Within PBE, the hexagonal delafossite ScCuO2 (11-20) surface (t_film = 8.1 Å) is found to have a surface formation energy of 0.99 J/m^2.
Within LDA, the rutile SnO2 (100) surface (t_film = 11.9 Å) (remark: doubtful: it includes the strain energy of another functional's geometry) is found to have a surface formation energy of 1.62 J/m^2.
Within PBEsol, the AlYLiSi2 (100) surface in #44 (t_film = 8.1 Å) (remark: doubtful: it includes the strain energy of another functional's geometry) is found to have a surface formation energy of 1.12 J/m^2.
Within SevenNet-l3i5+D3(BJ) (machine-learned potential), the alpha-quartz SiO2 (0001) surface in #152 (t_film = 7.3 Å) is found to have a surface formation energy of 2.41 J/m^2. Experimentally, SiO2 (quartz, P3121) has a mean surface energy of 0.78 J/m² (powder).